DFT results

r2SCAN+SOC gives a MoWGe<sub>4</sub>(010) slab (Cmmm, orthorhombic) (12.3 Å thick) a density of states within about 0.2 eV of the Fermi level of 0.537 states/eV per atom.
r2SCAN+rVV10 predicts that a Ni<sub>2</sub>B(001) slab (Pnma, orthorhombic) (9.3 Å thick) has a density of states within about 0.2 eV of the Fermi level of 0.562 states/eV per atom.
r2SCAN predicts that an Ir<sub>2</sub>Zr<sub>2</sub>La(100) slab (I4/mmm, tetragonal) (4.5 Å thick) has a density of states within about 0.2 eV of the Fermi level of 0.982 states/eV per atom.
HSE06 predicts that a Cu3Au-type Ir<sub>3</sub>Ti(311) slab (4.6 Å thick) has a density of states within about 0.2 eV of the Fermi level of 0.574 states/eV per atom.
r2SCAN+SOC predicts that AgPt<sub>2</sub>Mg<sub>6</sub> (P-3m1, trigonal) has a density of states within about 0.2 eV of the Fermi level of 0.343 states/eV per atom.
r2SCAN+SOC predicts that a CuRhHf<sub>4</sub>(101) slab (P4/mmm, tetragonal) (12.2 Å thick) has a density of states within about 0.2 eV of the Fermi level of 0.724 states/eV per atom.
AM05 predicts that the (010) surface of TaCo (Cmcm) (8.3 Å film) has a density of states within about 0.2 eV of the Fermi level of 1.155 states/eV per atom.
HSEsol predicts that a Ga<sub>6</sub>LaCa<sub>2</sub>(10-10) slab (P6/mmm, hexagonal) (19.1 Å thick) has a density of states within about 0.2 eV of the Fermi level of 0.537 states/eV per atom.
HSE06 predicts that a Ni<sub>2</sub>YGe(10-10) slab (P6<sub>3</sub>/mmc, hexagonal) (10.5 Å thick) has a density of states within about 0.2 eV of the Fermi level of 0.458 states/eV per atom.
rVV10 gives a 2D form of HfSeTe (C2/m, monoclinic) (3 monolayers) a density of states within about 0.2 eV of the Fermi level of 0.129 states/eV per atom.
rev-vdW-DF2 predicts that a (001) surface slab of Hf<sub>4</sub>MgN<sub>5</sub> (t<sub>film</sub> ≈ 9 Å, surface ∥ parent {100}_cubic) has a density of states within about 0.2 eV of the Fermi level of 0.158 states/eV per atom.
TM gives a GaRu<sub>2</sub>W(110) slab (P4/mmm, tetragonal) (6.3 Å thick) a density of states within about 0.2 eV of the Fermi level of 0.897 states/eV per atom.
PBEsol predicts that an Al<sub>3</sub>Co<sub>2</sub>Fe(110) slab (P4/mmm, tetragonal) (4.0 Å thick) has a density of states within about 0.2 eV of the Fermi level of 1.027 states/eV per atom, a spin polarisation near the Fermi level of -33.68 % and a largest spin moment on one atom of 2.154 μB.
PBEsol predicts that a NiRhFeMo(100) slab (I-4m2, tetragonal) (9.1 Å thick) has a density of states within about 0.2 eV of the Fermi level of 1.064 states/eV per atom, a spin polarisation near the Fermi level of -9.93 % and a largest spin moment on one atom of 2.804 μB.
PBEsol predicts that LaPtGa2Al (Imm2) has a density of states within about 0.2 eV of the Fermi level of 0.481 states/eV per atom, a shear modulus (Hill average) of 44.27 GPa, a Young's modulus (Hill average) of 115.7 GPa, a Poisson's ratio (Hill average) of 0.307, a longitudinal speed of sound in a polycrystal of 4.333 km/s and a transverse speed of sound in a polycrystal of 2.287 km/s.
PBEsol gives a Pd<sub>2</sub>Pt<sub>5</sub>Mg(100) slab (I4/mmm, tetragonal) (9.7 Å thick) a density of states within about 0.2 eV of the Fermi level of 1.182 states/eV per atom.
PBEsol predicts that a W<sub>2</sub>GeSi<sub>3</sub>(100) slab (P2<sub>1</sub>/m, monoclinic) (9.1 Å thick) has a density of states within about 0.2 eV of the Fermi level of 0.474 states/eV per atom.
PBEsol gives the (101) surface of FePt5Zn4 (P4/mmm) (11.1 Å film) a density of states within about 0.2 eV of the Fermi level of 0.457 states/eV per atom, a spin polarisation near the Fermi level of -27.87 % and a largest spin moment on one atom of 3.095 μB.
r2SCAN predicts that FeHfGe (I4/mmm, tetragonal) has a density of states within about 0.2 eV of the Fermi level of 0.450 states/eV per atom, a spin polarisation near the Fermi level of -4.34 % and a largest spin moment on one atom of 2.746 μB.
mBEEF gives a PdTa<sub>3</sub>(100) slab (Cmmm, orthorhombic) (6.9 Å thick) a density of states within about 0.2 eV of the Fermi level of 1.219 states/eV per atom.
r2SCAN gives a Ni<sub>5</sub>Rh<sub>4</sub>(100) slab (I4/mmm, tetragonal) (15.5 Å thick) a density of states within about 0.2 eV of the Fermi level of 1.041 states/eV per atom, a spin polarisation near the Fermi level of -39.93 % and a largest spin moment on one atom of 1.209 μB.
PBEsol predicts that a (10-11) surface slab of ZrB<sub>2</sub> (thickness ~13 Å, Ti replacing the outermost Zr atoms) has a density of states within about 0.2 eV of the Fermi level of 0.247 states/eV per atom.
PBEsol gives a ZnAgAu<sub>6</sub>Ba<sub>2</sub>(010) slab (C2/m, monoclinic) (6.9 Å thick) (remark: doubtful) a density of states within about 0.2 eV of the Fermi level of 0.316 states/eV per atom.
PBEsol predicts that a PtSmSi(110) slab (I4<sub>1</sub>md, tetragonal) (5.9 Å thick) has a density of states within about 0.2 eV of the Fermi level of 3.551 states/eV per atom, a spin polarisation near the Fermi level of 84.78 % and a largest spin moment on one atom of 5.644 μB.
HSE06 predicts that an AlY<sub>4</sub>Se<sub>2</sub>(110) slab (Cmcm, orthorhombic) (7.6 Å thick) has a density of states within about 0.2 eV of the Fermi level of 0.503 states/eV per atom.
HSE12s predicts that a Ta<sub>2</sub>Si(100) slab (Pnma, orthorhombic) (13.4 Å thick) has a density of states within about 0.2 eV of the Fermi level of 0.431 states/eV per atom.
LDA gives Al<sub>2</sub>Fe<sub>2</sub>La<sub>2</sub>C (C2/m, monoclinic) a density of states within about 0.2 eV of the Fermi level of 0.703 states/eV per atom.
optB86b-vdW predicts that an Al<sub>2</sub>NiRu<sub>2</sub>(110) slab (I4mm, tetragonal) (4.2 Å thick) has a density of states within about 0.2 eV of the Fermi level of 1.030 states/eV per atom.
PBEsol gives Ga<sub>2</sub>Pd<sub>2</sub>Ba<sub>3</sub> (Immm, orthorhombic) a density of states within about 0.2 eV of the Fermi level of 0.600 states/eV per atom, a shear modulus (Hill average) of 10.65 GPa, a Young's modulus (Hill average) of 29.09 GPa, a Poisson's ratio (Hill average) of 0.365, a longitudinal speed of sound in a polycrystal of 2.824 km/s and a transverse speed of sound in a polycrystal of 1.300 km/s.
r2SCAN predicts that the (100) surface of La2PtGa (P21/m) (17.1 Å film) has a density of states within about 0.2 eV of the Fermi level of 0.878 states/eV per atom.
PBEsol gives an AgYLaMg(110) slab (P4mm, tetragonal) (5.3 Å thick) a density of states within about 0.2 eV of the Fermi level of 0.973 states/eV per atom.
HSE06 gives ZnAgZr<sub>4</sub> (P4/mmm, tetragonal) a density of states within about 0.2 eV of the Fermi level of 0.573 states/eV per atom.